First-principles data

bare AlN (10-10) substrate, O atom (bonded to C; one of 2 alike) of intact adsorbed Mo(CO)6, coverage 1.08 per nm² by r2SCAN+rVV10 (remark: a bond of the surface opens) => d(O–C) 1.14 Å, Δz above the uppermost heavy atom of the adsorbate-free surface 5.3 Å
bare MgO(100), O atom (bonded to C and Al, and to Mg of the surface) of intact adsorbed AlMe2(OiPr), coverage 0.71 per nm² by r2SCAN+rVV10 => d(O–C) 1.41 Å, d(O–Al) 1.77 Å, oxygen–magnesium bond distance to the surface 2.04 Å, Δz above the uppermost heavy atom of the adsorbate-free surface 2.1 Å
hydroxylated anatase TiO2(001) surface (4.7 terminal OH/nm²), O atom (bonded to C and Si; accepting an H bond from O) of intact adsorbed Si(nPr)(OMe)3, coverage 0.78 per nm² by r2SCAN+rVV10 (remark: the real surface's full reconstruction is left out) => d(O–C) 1.42 Å, d(O–Si) 1.66 Å, H···acceptor distance of the hydrogen bond accepted from O 2.06 Å, Δz above the uppermost heavy atom of the adsorbate-free surface 1.2 Å
GaN(10-10) with 1 ML of NH2 on Ga and 1 ML of H on N (1 ML = one per top-layer atom of that element), O atom (in C2H3O2, which has no bond to the surface; bonded to C; accepting 2 H bonds from N; one of 2 alike) of reacted acetic acid (split into C2H3O2 (with no bond to the surface) and H (on N)), coverage 1.01 per nm² by r2SCAN+rVV10 (remark: other products may be lower) => d(O–C) 1.25 Å, shortest H-bond length H···A (accepted from N) 2.05 Å, Δz above the uppermost heavy atom of the adsorbate-free surface 0.8 Å